Simulation summary

[DFT-r2SCAN] CsLi5S3 [Pnnm]: formation energy from the elements = -1.42 eV/atom
[DFT-r2SCAN] Sn₄CuNaTe₅ [No. 82]: formation energy from the elements = -0.33 eV/atom
[DFT-r2SCAN] BeZr [No. 63]: ρ_calc = 5.12 g/cm3, ΔE vs. competing phases = 64 meV/atom, cohesive energy (E_coh) = 4.83 eV/atom, DOS at the Fermi level = 0.74 per eV per atom
[r2SCAN+rVV10] AlB₅P₆O₂₄ [No. 81]: calculated energy gap = 7.28 eV
[a learned potential, Reuss's bound at 300 K, on a structure that the potential relaxed and DFT didn't] Au₄Ag₃MgPr₂ [No. 166]: bulk modulus in the Reuss approximation at 300 K computed with a machine-learned force field = 88 GPa
[phonons alone in PBEsol, at 300 K] NaC₃ [No. 164]: 300 K mean free path of conduction electrons = 16.1 nm
[DFT-r2SCAN] TcPoS [No. 216]: formation energy from the elements = -0.51 eV/atom
[r2SCAN+U] trirutile WCr₂O₆: calculated energy gap = 1.78 eV